Simulation summary

AK13 predicts that GaAlTe3 [Cmc21] (remark: doubtful) has a mean electron mass of 0.38 electron masses.